1. monoclinic (P21/c) ZrO2 with Si on 6.25% of the cation sites and Ce on 6.25% of the cation sites, stress-free, one quasi-random Zr28Si2Ce2O64 cell: HSE06 hybrid DFT (remark: the monoclinic phase is strongly distorted) mean static k value at fixed strain 19.5, lowest eigenvalue of the clamped static dielectric tensor 17.1, ε$_2$^S (static, ε$_1$^S ≤ ε$_2$^S ≤ ε$_3$^S, principal values) 19.5, maximum principal value of the clamped static dielectric tensor (constant strain) 21.9
2. InN (space group P63mc), Sn on N's site at the inversion domain boundary of the type IDB* on (10-10), charge -1: r2SCAN meta-GGA (remark: not checked against measurements) segregation energy at the site closest to the fault plane (negative = bound) 0.129 eV, segregation energy at the lowest-energy site near the fault (negative = bound) -0.008 eV
3. gaseous W(NtBu)2⁻, doublet, anion of: bis(tert-butylimido)tungsten: ωB97X-D3(BJ) W–N interatomic distance (central atom to ligand) 1.774 angstrom, ∠N–W–N 124 °
4. surface reaction CH$_3$C(CH)NC_ads → CH$_3$CCH_ads + CN_ads at the Ni/Si-terminated (111) surface of NiSi: harmonic transition-state theory on optB88-vdW//rev-vdW-DF2 (remark: the same calculation in rev-vdW-DF2 missed its lab check on barriers) log10 k$_b$ (s⁻¹ per site, unit coverages) at 300 °C 1.4
5. (31$\bar{4}$1) twin boundary in A3 Re: RPBE (remark: not checked against measurements) work of separation, W$_{sep}$ 4.57 J/m²
6. Si-terminated MoSi$_2$(10$\bar{1}$1) slab (hexagonal bulk structure) with SiFCH$_3$ adsorbed: optB88-vdW//rev-vdW-DF2 (remark: the same calculation in rev-vdW-DF2 missed its lab check) energy of formation from CH$_4$(g), SiH$_4$(g), HF(g) and H$_2$(g) -1.86 eV
7. the reaction Ir(CH2CHCH2)3(g) + 18 H2O(g) → Ir(s) + 9 CO2(g) + 51/2 H2(g): CCSD(T) with measured sublimation enthalpies change in enthalpy on reaction, ΔH, at 298 K 6.60 eV
8. Al2O3 on Ge(001), Al atom (bonded to 5 O at 1.80 to 2.18 Å; 6.0 Å into the amorphous Al2O3 from the interface) in a stack: HSE06 ΔSCF (remark: atoms' shifts narrowly missed their lab check; one small model of the interface; the frozen core made Al's shifts 12% off in test molecules) Al 2p core-level shift with respect to the mean binding energy in the a-Al$_2$O$_3$ interior 0.41 eV
9. Si (space group Fd-3m), ordered alloy with Pb on 1 of 16 Si sites, neutral Si15Pb cell of symmetry F-43m, in tension along [111], other stresses relaxed: RPBE σ$_{true}$ at 15% tensile strain 14.8 GPa, σ$_{true}$ at 17.5% tensile strain 14.6 GPa, σ$_{true}$ at 20% tensile strain 13.3 GPa
10. monoclinic (P21/c) Hf0.5Zr0.5O2 with La on 6.25% of the cation sites, Sc on 6.25% of the cation sites and compensating vacancies on 3.12% of the O sites, stress-free, one quasi-random Hf14Zr14La2Sc2O62 cell: DFT (PBEsol) (remark: not checked against measurements) tr(ε$_∞$)/3 5.04
11. 0.50 ML O/Mo(110) in the (2×1) phase (3-fold hollow sites), inhibitor layer of butanethiol (bound by BuSH → C4H9S* + ½ H2), supercell area of 1.82 nm²: RPBE//r2SCAN+rVV10 (remark: r2SCAN+rVV10 missed its lab check on layers' densities and losses) ΔE$_{rxn}$ per added molecule, 0 → 0.6 nm⁻² -0.76 eV, ΔE$_{rxn}$ per added molecule, 0.6 → 1.1 nm⁻² -0.60 eV, ΔE$_{rxn}$ per added molecule, 1.1 → 1.7 nm⁻² -0.58 eV, ΔE$_{rxn}$ per added molecule, 1.7 → 2.2 nm⁻² -0.39 eV, ΔE$_{rxn}$ per added molecule, 2.2 → 2.8 nm⁻² -0.47 eV, ΔE$_{rxn}$ per added molecule, 2.8 → 3.3 nm⁻² 0.01 eV
12. amorphous In-Zn oxide (In:Zn = 1:3), O atom (of a hydroxyl; neighbours Zn at 1.94 Å (which has 4 O), Zn at 1.97 Å (4 O), Zn at 2.09 Å (4 O); H at 1.015 Å; 1.02 Å from the defect) at interstitial H (charge +1; as a hydroxyl; nearest metals Zn at 2.4 Å, Zn at 2.5 Å, Zn at 2.5 Å, Zn at 2.5 Å and In at 2.6 Å): r2SCAN ΔSCF (remark: a learned potential made the glass; without the cell's charged background, about 0.2 eV higher per unit of positive charge) O 1s binding energy relative to the average for oxygen in the defect-free film 1.63 eV
13. e + Ru(CO)$_2$(NH$_3$) → CO + Ru(CO)(NH$_3$)+ + 2e (dissociative ionization, gas phase): ωB97M-V//ωB97X-D3(BJ) (remark: not checked against measurements; unsure, as CCSD(T) disagrees; a ground state's spin is unsure) thermochemical threshold at 0 K 8.20 eV
14. wurtzite AlN alloyed with Lu at 8.33% of the cation sites, (0001) film, in-plane biaxial strain -3%, a single quasi-random Al$_{44}$Lu$_4$N$_{48}$ configuration: DFT-LDA (remark: not checked against measurements) static k value perpendicular to the c-axis at fixed strain 8.19, ε$_{33}$^S (static) 9.59
15. GaF3(01-12) at its fivefold site, reaction GaCl2* + F* → Ga vacancy + GaFCl2(g) at a top Ga atom (originally bonded to 5 F), 2.01 nm² cell: r2SCAN+rVV10 (remark: not checked against measurements; a state may be metastable) ΔE$_{des}$ of the etch product 3.77 eV
16. the gas-phase dissociative ionization e⁻ + RuH2(PF3)2 → RuH2(PF3) + PF3⁺ + 2 e⁻: ωB97M-V//ωB97X-D3(BJ) (remark: not checked against measurements) thermochemical threshold at 0 K 13.02 eV